DFT results

Q: What does r²SCAN+rVV10 give for C$_{10}$H$_9$ClO$_3$ (space group No. 2)?
A: The ratio of bulk to shear moduli (K/G) is 2.48, the longitudinal wave speed c$_L$ is 3.80 km/s, the transverse wave speed c$_T$ is 1.94 km/s, the mean acoustic wave velocity is 2.18 km/s, the Debye characteristic temperature is 305 K and the minimum lattice thermal conductivity κ$_{min}$ is 0.95 W/m·K.

Q: What does r2SCAN meta-GGA give for MnFeAlS$_4$ (space group No. 91)?
A: The average Mn Bader charge is 1.24 e, the average Fe Bader charge is 1.35 e, the average Al Bader charge is 2.37 e and the average S Bader charge is -1.24 e.